DFT results

When As6 Ga4 In4 P1 Sb1 [#6] is calculated with HSEsol (remark: doubtful: the step to a band edge, which was taken from another method's bands, may not hold here), the computed energy band gap is 0.00 eV.
When the (001) Ag1 Hf1 Rb1 Te3 surface [#11] (film thickness 10.0 Å) is calculated with DFT-PBEsol, the computed energy band gap is 0.75 eV.
We ran DFT-PBEsol on the (100) As1 Nb1 P1 surface [#12] (film thickness 16.1 Å) and found that its computed energy band gap is 0.00 eV.
When an atomically thin sheet of Se6 Sn2 Ti1 [#12] (layer count 1) is calculated with DFT-r2SCAN, the computed energy band gap is 0.00 eV.
We ran PW91 on the (111) Mg2 Pb1 surface [#225] (film thickness 12.0 Å) and found that its computed energy band gap is 0.00 eV.
When a (100) film of InGaAlAs3 (about 8 Å thick ({100} on the underlying tetragonal axes)) is calculated with HSE06@PBE, the computed energy band gap is 1.61 eV.
We ran PBE0@PBE on a (100) film of RbC2N3 (about 9 Å thick, with P for the outermost N) and found that its computed energy band gap is 4.53 eV.
When an atomically thin sheet of Se2 Zr1 is calculated with HSE06@PBE, the computed energy band gap is 1.38 eV.